Simulation summary

When the ilmenite-type MgGeO3(0001) surface (R-3, rhombohedral) (slab thickness = 13.9 Å) is calculated with DFT (PBE), the γ_surf is 0.89 J m-2.

We ran DFT (PBE) on the CaCd2As2(11-20) surface (P-3m1, trigonal) (slab thickness = 4.5 Å) and found that its γ_surf is 0.54 J m-2.

We ran PW91 on the wurtzite MgSe(11-20) surface (P63mc, hexagonal) (slab thickness = 6.3 Å) (remark: doubtful: it includes the strain energy of another functional's geometry) and found that its γ_surf is 0.50 J m-2.

When the Ca2NCl(11-20) surface (R-3m, rhombohedral) (slab thickness = 5.4 Å) is calculated with PET-MAD-S 1.6 (machine-learned potential), the γ_surf is 1.12 J m-2.